MS-B86bl gives Hf₆Bi₂As (P-62m, No. 189) (same cell size and shape as Hf₆Sb₂As) a density of states within about 0.2 eV of the Fermi level of 0.670 states/eV per atom. r2SCAN predicts that Ba₂AgCd₄Al₃ (P-4m2, No. 115) has a density of states within about 0.2 eV of the Fermi level of 0.445 states/eV per atom. HSE06 gives L12 TiAl3 (Pm-3m) a density of states within about 0.2 eV of the Fermi level of 0.459 states/eV per atom and a mean Fermi velocity of 6.253 10⁵ m/s. HSE06 predicts that Co₃Sn₄ (R-3m, No. 166) (same cell size and shape as Rh₃Sn₄) has a density of states within about 0.2 eV of the Fermi level of 0.421 states/eV per atom, a spin polarisation near the Fermi level of -7.79 % and a largest spin moment on one atom of 1.834 μB. PBEsol+SOC gives B19 TiAu (Pmma, No. 51) (ε_[010] = -1.5%, uniaxial) a density of states within about 0.2 eV of the Fermi level of 0.956 states/eV per atom and a largest orbital moment on one atom, in size of 0.006 μB. PBEsol gives Ti₂NiZn₅ (I4/mmm, No. 139) (under biaxial strain of +1% in the (110) plane, other dimensions fixed) a density of states within about 0.2 eV of the Fermi level of 0.683 states/eV per atom, an energy relative to the unstrained cell of 2.233 meV/atom and a mean in-plane stress, positive in tension of 2.587 GPa. rev-vdW-DF2 predicts that Ge₂SiC (R-3m, No. 166) (P = 2 GPa) has a density of states within about 0.2 eV of the Fermi level of 0.241 states/eV per atom. PBEsol+SOC gives Nb₃Pt₂ (P6₃/mmc, No. 194) a density of states within about 0.2 eV of the Fermi level of 0.952 states/eV per atom. rVV10 predicts that Ti₂GaC (R3m, No. 160) has a density of states within about 0.2 eV of the Fermi level of 0.333 states/eV per atom and a mean Fermi velocity of 4.273 10⁵ m/s. rMS-RPBEl predicts that Ti₅In₂ (C2/m, No. 12) has a density of states within about 0.2 eV of the Fermi level of 0.956 states/eV per atom. SOGGA11 gives TaNb₂Si₃Ge₃ (C2, No. 5) a density of states within about 0.2 eV of the Fermi level of 0.398 states/eV per atom. vdW-DF-C09 predicts that Pt₃Ni (P4/mmm, No. 123) has a density of states within about 0.2 eV of the Fermi level of 1.634 states/eV per atom, a mean Fermi velocity of 3.127 10⁵ m/s, a spin polarisation near the Fermi level of -18.43 % and a largest spin moment on one atom of 0.635 μB. PBEsol predicts that Ca₂In (Cmcm, No. 63) (P = 3 GPa) has a density of states within about 0.2 eV of the Fermi level of 0.740 states/eV per atom. TM gives CaNi₂As₂ (P4/nmm, No. 129) (biaxially strained by -4.5% in the (001) plane) (remark: doubtful: the k-mesh, or the interpolation on it, may be too coarse) a density of states within about 0.2 eV of the Fermi level of 0.570 states/eV per atom. r2SCAN predicts that MoFe₃Te₄ (P-43m, No. 215) (remark: doubtful) has a density of states within about 0.2 eV of the Fermi level of 0.903 states/eV per atom, a spin polarisation near the Fermi level of -100 % and a largest spin moment on one atom of 3.046 μB. optB88-vdW predicts that V₃Te₂Se₄ (Cm, No. 8) has a density of states within about 0.2 eV of the Fermi level of 0.565 states/eV per atom. PBEsol predicts that orthorhombic RhGe (+2.25% [010]/[001] shear strain) has a density of states within about 0.2 eV of the Fermi level of 0.451 states/eV per atom, an energy relative to the unstrained cell of 1.937 meV/atom and a shear stress of 1.850 GPa. LDA gives Hf₃Pt₂NiAl₃ (P-62m, No. 189) a density of states within about 0.2 eV of the Fermi level of 0.281 states/eV per atom. TASK gives HfZrTaSe₆ (R3, No. 146) a density of states within about 0.2 eV of the Fermi level of 0.391 states/eV per atom. MGGAC predicts that Y₂MnIr₄As₃ (P-4m2, No. 115) (remark: not the ground state) has a density of states within about 0.2 eV of the Fermi level of 0.439 states/eV per atom, a spin polarisation near the Fermi level of -29.63 % and a largest spin moment on one atom of 3.527 μB. r2SCAN gives Mn (P6₃/mmc, No. 194) (P = 5 GPa) a density of states within about 0.2 eV of the Fermi level of 1.216 states/eV per atom. r2SCAN-L predicts that Ba₂TiTaO₆ (Fm-3m, No. 225) (P = 1.5 GPa) has a density of states within about 0.2 eV of the Fermi level of 0.233 states/eV per atom. r2SCAN gives NpPt (Cmcm) (+3% biaxial strain in the (001) plane, other dimensions held) a density of states within about 0.2 eV of the Fermi level of 0.854 states/eV per atom, a mean Fermi velocity of 4.012 10⁵ m/s, a spin polarisation near the Fermi level of 34.48 %, a largest spin moment on one atom of 3.747 μB, an energy relative to the unstrained cell of 25.45 meV/atom and a mean in-plane stress, positive in tension of 5.494 GPa. PBEsol gives CaNi₂AlAs (I-4m2, No. 119) a density of states within about 0.2 eV of the Fermi level of 0.537 states/eV per atom. v2-sregTM gives K₂N₂Cl (C2/m, No. 12) a density of states within about 0.2 eV of the Fermi level of 0.526 states/eV per atom. r2SCAN+rVV10 predicts that MnFe (Pm-3m) has a density of states within about 0.2 eV of the Fermi level of 0.991 states/eV per atom, a mean Fermi velocity of 3.863 10⁵ m/s, a spin polarisation near the Fermi level of 40.97 % and a largest spin moment on one atom of 2.180 μB. HSE06 gives VWSiC₃ (P3m1, No. 156) a density of states within about 0.2 eV of the Fermi level of 0.270 states/eV per atom. r2SCAN predicts that TiPd (P4/nmm) has a density of states within about 0.2 eV of the Fermi level of 0.974 states/eV per atom and a mean Fermi velocity of 2.699 10⁵ m/s. optB88-vdW predicts that W₈Pt (I4/mmm, No. 139) (P = 8 GPa) has a density of states within about 0.2 eV of the Fermi level of 0.807 states/eV per atom. OFR2 predicts that Ta₂Si (I4/mcm, No. 140) (ε_[100] = +0.8%, uniaxial) has a density of states within about 0.2 eV of the Fermi level of 0.544 states/eV per atom. LAK predicts that Cu₂Bi (P6₃/mmc, No. 194) has a density of states within about 0.2 eV of the Fermi level of 0.353 states/eV per atom. PBEsol gives Li₂AuSb (F-43m, No. 216) (uniaxial [110] strain of +1.5%, laterally clamped) a density of states within about 0.2 eV of the Fermi level of 0.087 states/eV per atom, an energy relative to the unstrained cell of 1.148 meV/atom and a uniaxial stress, positive in tension of 1.638 GPa.